Ca2AuAs in Fm-3m, (110) biaxial strain, ε = +3% | DFT-r2SCAN | energy relative to the unstrained structure: 12.83 meV atom⁻¹ | mean in-plane stress (negative in compression): 2.675 GPa